Compound  Space group  Theory  Result  experiment
Ta13Sn3  Fm-3, no. 202  PBE  atomic volume 19 Å³ per atom  -
TlCdI3  Pnma, no. 62  r2SCAN+rVV10  computed bandgap energy 2.4 eV  -
RbGaH2  Pnma, no. 62  an optimally tuned hybrid with spin-orbit coupling  computed bandgap energy 2.8 eV  -
PbO  Pmn2_1, no. 31  rev-vdW-DF2  ρ_calc 9.60 g cm⁻³; decomposition energy (negative if stable) 25 meV atom⁻¹  PbO (phase not stated): density 9.3 g/cm³